Computed values

According to HISS + one-dimensional multiphonon theory with HSE06 coupling, Sr on La's site in hexagonal La2O3 (P-3m1) (net spin 2 μB at charge +1 and 1 μB at charge 0) (remark: the same atoms are lower as another defect; the host also self-traps holes; such values missed their lab check badly, and real capture can be far faster) has a hole trapping cross-section at room temperature, direct multiphonon mechanism, trap charge 0 before capture of 4.3e-15 cm². At the HSE06 + one-dimensional multiphonon theory level, the Al-Ge pair (Al$_{Si}$–Ge$_{Si}$) in quartz (SiO$_2$) (P3$_2$21, #154) (net spin 1 μB at charge 0 and 0 μB at charge -1) (remark: from an extrapolated curve; near or past the s-wave limit, so it only shows fast capture; depends on where the coupling is taken; such values missed their lab check badly, and real capture can be far faster) shows a hole trapping cross-section at room temperature, direct multiphonon mechanism, trap charge -1 before capture of 5.6e-13 cm², a hole trapping cross-section at 150 K, direct multiphonon mechanism, trap charge -1 before capture of 9.9e-13 cm², a hole trapping cross-section at 450 K, direct multiphonon mechanism, trap charge -1 before capture of 4.5e-13 cm², a nonradiative hole capture coefficient at room temperature, direct multiphonon emission, for a centre initially in charge state -1 of 3.2e-06 cm³/s and an activation energy of the hole capture cross section near 300 K for charge state -1 of -0.02 eV. At the HSE06 + one-dimensional multiphonon theory level, the F-H pair (F$_{O}$–H$_{i}$) in ordered Hf$_{0.5}$Zr$_{0.5}$O$_2$ (Pc, #7) (on the O site with 1 Hf + 2 Zr neighbours at a mean 2.11 Å, net spin 1 μB at charge -1 and 0 μB at charge -2) (remark: one charge is never the lowest (negative U); one vibration describes it poorly; such values missed their lab check badly, and real capture can be far faster) shows an electron trapping cross-section at room temperature, direct multiphonon mechanism, trap charge -1 before capture of 6.9e-24 cm², an electron trapping cross-section at 450 K, direct multiphonon mechanism, trap charge -1 before capture of 2.3e-21 cm², a C$_n$ (300 K, direct multiphonon capture, defect charge q = -1 before capture) of 6e-17 cm³/s and an activation energy of the electron capture cross-section near 300 K, charge state -1 of 0.45 eV. According to HSE06 + one-dimensional multiphonon theory, the Zn-vacancy pair (Zn$_{Ga}$–V$_{Ga}$) in GaN (net spin 2 μB at charge -2 and 1 μB at charge -3, in a metastable form at charge -3) (remark: the pair isn't bound at some charges; from an extrapolated curve; other routes probably dominate; such values missed their lab check badly, and real capture can be far faster) has a hole trapping cross-section at room temperature, direct multiphonon mechanism, trap charge -3 before capture of 9.9e-24 cm², a hole trapping cross-section at 150 K, direct multiphonon mechanism, trap charge -3 before capture of 2.8e-24 cm², a hole trapping cross-section at 450 K, direct multiphonon mechanism, trap charge -3 before capture of 7.6e-23 cm², a nonradiative hole capture coefficient at room temperature, direct multiphonon emission, for a centre initially in charge state -3 of 9.9e-17 cm³/s and an activation energy of the hole capture cross section near 300 K for charge state -3 of 0.10 eV. At the DD-r2SCAN + one-dimensional multiphonon theory with HSE06 coupling level, the H-O pair (H$_{i}$–O$_{i}$) in c-In$_2$O$_3$ (net spin 1 μB at charge 0 and 0 μB at charge -1) (remark: one charge is never the lowest (negative U); depends on where the coupling is taken; such values missed their lab check badly, and real capture can be far faster) shows an electron trapping cross-section at room temperature, direct multiphonon mechanism, trap charge 0 before capture of 2.5e-16 cm². According to r2SCAN + one-dimensional multiphonon theory with HSE06 coupling, P on C's site next to interstitial C in 4H-SiC (P63mc) (on the hexagonal site of C, net spin 0 μB at charge +3 and 1 μB at charge +2, in a metastable form at charge +2) (remark: it has rearranged away from the named sites; the pair isn't bound at some charges; the repulsion is overstated; depends on where the coupling is taken; such values missed their lab check badly, and real capture can be far faster) has a hole trapping cross-section at room temperature, direct multiphonon mechanism, trap charge +2 before capture of 6.7e-21 cm². At the DD-r2SCAN + one-dimensional multiphonon theory with HSE06 coupling level, the Y-H pair (Y$_{Hf}$–H$_{i}$) in m-HfO$_2$ (net spin 1 μB at charge +1 and 0 μB at charge 0) (remark: the host also self-traps holes; from an extrapolated curve; near or past the s-wave limit, so it only shows fast capture; such values missed their lab check badly, and real capture can be far faster) shows a hole trapping cross-section at room temperature, direct multiphonon mechanism, trap charge 0 before capture of 2.1e-14 cm². According to r2SCAN + one-dimensional multiphonon theory with HSE06 coupling, interstitial H in θ-Al2O3 (C2/m) (net spin 1 μB at charge 0 and 0 μB at charge -1) (remark: one charge is never the lowest (negative U); from an extrapolated curve; such values missed their lab check badly, and real capture can be far faster) has an electron trapping cross-section at room temperature, direct multiphonon mechanism, trap charge 0 before capture of 3.4e-14 cm².